First-principles data

amorphous In-Ga-O (In:Ga = 1:1) containing one interstitial N$_2$ molecule (at a site beside a void where it rests at charge 0 as an N2 molecule, with N bonded to no metal, and N bonded to no metal, Fermi level at the conduction band minimum, against N2 gas) was studied in DD-PBE0 (remark: a learned potential made the glass; not checked against measurements; without dispersion; one site in one model), where its formation energy (charge 0) equals 1.40 eV.

a pair of neutral Na and Sb atoms in vacuum (lowest electronic state found, relative to the separate atoms) was studied in scalar-relativistic LDA (remark: not checked against measurements), where its interaction energy (1.8 Å apart) equals 4.189 eV, its interaction energy (2 Å apart) equals 1.556 eV, its interaction energy (2.2 Å apart) equals -0.149 eV, its interaction energy (2.4 Å apart) equals -1.055 eV and its interaction energy (2.6 Å apart) equals -1.481 eV.

Within r²SCAN+rVV10, the reaction O-H* + W(NtBu)2(NMe2)2 → O-W(NtBu)2(NMe2)* + HNMe2 (first ligand exchange) on α-cristobalite SiO$_2$(101) with 4.9 Q3 silanols (single Si-OH) per nm² (1.63 nm² cell) is found to have a Bader charge of the reacting H atom at the transition state of 0.59 e, a Bader charge of the reacting W atom at the transition state of 2.47 e and a Bader charge of the reacting N atom at the transition state of -1.21 e.

Within ωB97M-V//ωB97X-D3(BJ), the gas-phase dissociative electron attachment e⁻ + Hdmamp → (CH3)2NCHC(CH3)2OH⁻ + H (parent molecule: 1-dimethylamino-2-methyl-2-propanol) (remark: not checked against measurements) is found to have a thermochemical threshold energy at 0 K of 3.68 eV.

monoclinic (P21/c) ZrO2 with La on 6.25% of the cation sites and V on 6.25% of the cation sites (stress-free, one quasi-random Zr28La2V2O64 cell) was studied in r²SCAN (remark: not checked against measurements), where its shortest edge of the pseudocubic cell equals 5.173 Å, its middle edge of the pseudocubic cell equals 5.200 Å and its longest edge of the pseudocubic cell equals 5.424 Å.

The oxygen self-interstitial in wurtzite ZnO [P6$_3$mc] (charge +1, spin 1/2, about C1 symmetry, nucleus: Zn with 4 O at 1.91 to 2.07 Å, 2.07 Å from the atom with the most spin) was studied in DD-PBE0 on HSE06 geometries, where its quadrupole coupling eQVzz/h of ⁶⁷Zn equals 41.1 MHz and its net spin on the atom (in its Voronoi cell) equals 0.011 electrons.

Within PBE0-D3(BJ)//ωB97X-D3(BJ), the gas-phase dissociative ionization e⁻ + InH(OEt) → In(OEt) + H⁺ + 2 e⁻ (remark: not checked against measurements) is found to have a thermochemical threshold energy at 0 K of 14.52 eV.

Within HSE06 on r²SCAN geometries, an O atom (bonded to 2 In, 1 Ga and 1 Zn; 2.71 Å from the defect) at an O vacancy holding two H (charge 0; as two H on metals; the missing O was bonded to 2 In and 1 Zn; nearest metals In at 2.1 Å, In at 2.1 Å, Zn at 2.2 Å, In at 3.2 Å and Zn at 3.2 Å) in amorphous In-Ga-Zn oxide (In:Ga:Zn = 5:1:3) (remark: such values missed their lab check; a learned potential made the glass; the sign means little, as η is near 1) is found to have a quadrupole coupling C_Q of ¹⁷O of -1.87 MHz.

A free-standing 0.8 nm thick (100) film of tetragonal CuAl$_2$ [I4/mcm] (8 atomic layers, both faces Al-terminated and cut 1.09 Å above the next Al layer, 300 K, current along [010]) was studied in PBEsol on rescaled r²SCAN geometries (remark: not checked against measurements), where its ballistic conductance per width (Fermi level shifted by -0.2 eV) equals 8.17 G₀/nm, its ballistic conductance per width (Fermi level shifted by -0.1 eV) equals 7.84 G₀/nm, its ballistic conductance per width (Fermi level shifted by +0.1 eV) equals 7.86 G₀/nm and its ballistic conductance per width (Fermi level shifted by +0.2 eV) equals 8.55 G₀/nm.

A surface Mo atom (bonded to 2 H and 10 Mo; 0.1 Å above the adsorbate-free surface's top heavy atom) beside intact adsorbed H2 on clean Mo(110) surface (coverage 0.89 per nm²) was studied in RPBE ΔSCF on r²SCAN+rVV10 geometries (remark: at best metastable, as a reacted form is lower), where its core-level Mo 3d5/2 binding energy (from the Fermi level, calibrated to one measured line) equals 227.56 eV and its core-level Mo 3d5/2 binding-energy shift (relative to the substrate's own line) equals -0.34 eV.

Within r²SCAN+rVV10, the band of the Si-O stretch of OH bonded to Si (mixed with the motion of the slab's own bonds; bend of OH bonded to Si; the higher in wavenumber of 2 such; one mode per cell) at the reacting site after the step H2O(g) → OH* + H* (at the two atoms of one dimer (bare Si and bare Si)) on adsorbate-free Si(001)-(2x1) (2.4 nm² cell) (remark: not checked against measurements; this method's intensities are noisy on Si and Ge, and weak ones by twofold or more; the product may have lower forms) is found to have an infrared intensity (per cell, field normal to the surface) of 0.6 km/mol.

Within r²SCAN, the W (bcc)–ZrSi$_2$ (C49) heterojunction with (110)/(001) interface planes (listed from the bottom up, matched at 12:3 surface cells, strained by up to 2.2%, each crystal's close-packed rows turned from the last one's by 17°) (remark: this method missed its lab check; an idealized interface) is found to have a work of adhesion (between the lower W and the upper ZrSi2) of 3.69 J/m².

the gas-phase dissociative ionization e⁻ + Ni(MeCp)H → NiH⁺ + MeCp + 2 e⁻ was studied in B2GP-PLYP-D3(BJ)//ωB97X-D3(BJ) (remark: not checked against measurements), where its thermochemical threshold energy at 0 K equals 11.21 eV.

Within HSE06 on r²SCAN+rVV10 geometries, Ga-substituted polar orthorhombic Hf$_{0.5}$Zr$_{0.5}$O$_2$ with Ga on 6.25% of cation sites and 1.56% of the O sites vacant to compensate it (clamped to the polar phase's (111) plane at +1% biaxial strain, in its own lowest orientation, one quasi-random Hf15Zr15Ga2O63 cell) (remark: not checked against measurements) is found to have a highest filled level relative to the polar Pca21 film's (aligned at the anions) of 0.00 eV and a lowest empty level relative to the polar Pca21 film's (aligned at the anions) of 0.00 eV.

SnO2 (P42/mnm) with Bi on 4.17% of the Sn sites (1.1×10²¹ cm⁻³) (periodic array of neutral dopants, at the undoped r2SCAN lattice, no spin-orbit coupling) was studied in r²SCAN (remark: not checked against measurements; its carriers are neither clearly free nor bound), where its shift of the valence band edge on doping (aligned at the host's cores) equals -0.021 eV, its spectral weight kept by the valence band edge equals 99 %, its share of the valence band edge on Bi equals 0.0 % and its spin splitting of the valence band edge (minority minus majority) equals 0.015 eV.

Within binary-encounter-Bethe (BEB) theory on Hartree-Fock orbitals with an ωB97M-V threshold, gaseous SiCl2(NMe3) (name: dichloro(trimethylamine)silicon) (remark: not checked against measurements) is found to have an electron-impact ionization rate coefficient (Maxwellian electrons, kT = 2 eV) of 7.3e-16 m³/s, an electron-impact ionization rate coefficient (Maxwellian electrons, kT = 3 eV) of 4.8e-15 m³/s, an electron-impact ionization rate coefficient (Maxwellian electrons, kT = 5 eV) of 2.8e-14 m³/s and an electron-impact ionization rate coefficient (Maxwellian electrons, kT = 10 eV) of 1.4e-13 m³/s.

Within rev-vdW-DF2, SiClF* → SiCl* + F* on the Si-terminated tetragonal WSi$_2$(112) surface (remark: not checked against measurements) is found to have a reaction energy (each species adsorbed separately) of -0.22 eV.

the gas-phase dissociation C7F8 → C7F7 (SMILES F[C](F)c1c(F)c(F)c(F)c(F)c1F) + F (parent molecule: octafluorotoluene) was studied in r²SCAN-D4//ωB97X-D3(BJ) (remark: not checked against measurements), where its bond dissociation energy at 0 K equals 4.82 eV.

tetragonal Zr$_5$Te$_4$ [I4/m] (r2SCAN structure) was studied in r²SCAN + SOC + Boltzmann transport with a constant mean free path (remark: not checked against measurements), where its transverse orbital magnetoresistance Δρ/ρ (averaged over three axes, with field times mean free path at 100 T nm) equals 2.2 %, its transverse orbital magnetoresistance Δρ/ρ (averaged over three axes, with field times mean free path at 1000 T nm) equals 64 %, its longitudinal orbital magnetoresistance Δρ/ρ (averaged over three axes, with field times mean free path at 100 T nm) equals 1.1 % and its longitudinal orbital magnetoresistance Δρ/ρ (averaged over three axes, with field times mean free path at 1000 T nm) equals 32 %.

aqueous-phase acidic hydrolysis of the silicon–nitrogen bond by H$_3$O⁺ in silicon nitride modeled as the Si(NH$_2$)$_2$(OH)-NH$_2$ cluster (3 further explicit waters, etchant at 1 mol/L, associative path) was studied in ωB97M-V/SMD//B3LYP-D4 (remark: this method missed its lab check), where its Gibbs energy of the reactant complex relative to the separated reactants (25 °C) equals -22.6 kJ/mol, its Gibbs energy of the first transition state relative to the separated reactants (Si-O forms, 25 °C) equals -2.3 kJ/mol, its Gibbs energy of the second transition state relative to the separated reactants (3 H transfers, 25 °C) equals -3.3 kJ/mol, its Gibbs energy of the second intermediate relative to the separated reactants (adduct, 25 °C) equals -83.0 kJ/mol, its Gibbs energy of the third transition state relative to the separated reactants (Si-N breaks, 25 °C) equals -49.5 kJ/mol and its Gibbs energy of the product complex relative to the separated reactants (25 °C) equals -127.3 kJ/mol.

Within RPBE//r²SCAN+rVV10, the reaction PH3(g) → PH2* + H* (dissociative adsorption) at the two atoms of one dimer (bare Si and bare Si) on clean Si(001)-2×1, with one Sn atom in the nearest like top site that isn't bonded to the site (2.36 nm² cell) (remark: r2SCAN+rVV10 missed its lab check on barriers) is found to have a transition-state energy (relative to the separated reactants) of 0.03 eV and a reverse barrier of 1.71 eV.

A nitrogen-on-silicon antisite in β-Si$_3$N$_4$ (net spin 0 μB at charge -3 and 1 μB at charge -4, in a metastable form at charge -3) was studied in HSE (remark: a lower electronic state was found; one charge is never the lowest (negative U); the same atoms are lower as another defect; an unsure charge correction; from an extrapolated curve; such values missed their lab check), where its relaxation energy (charge -4, from the geometry of charge -3) equals 3.62 eV.

a pair of neutral Li and Bi atoms in vacuum (lowest electronic state found, positive if the Bi end is positive) was studied in scalar-relativistic r²SCAN, where its dipole moment (0.4 Å apart) equals -0.27 D, its dipole moment (0.45 Å apart) equals -0.28 D, its dipole moment (0.5 Å apart) equals -0.39 D, its dipole moment (0.6 Å apart) equals -1.14 D, its dipole moment (0.7 Å apart) equals -1.97 D and its dipole moment (0.8 Å apart) equals -1.93 D.

breakdown of CC(O)O already adsorbed on iridium (111) into CO$_2$* and adsorbed C was studied in harmonic transition-state theory on optB88-vdW//rev-vdW-DF2 (remark: the same calculation in rev-vdW-DF2 missed its lab check on barriers), where its log10 of the forward rate constant in s⁻¹ (200 °C) equals 8.3, its log10 of the forward rate constant in s⁻¹ (300 °C) equals 9.2, its log10 of the forward rate constant in s⁻¹ (400 °C) equals 9.9 and its log10 of the backward rate constant in s⁻¹ (300 °C, per site at unit coverages) equals 4.4.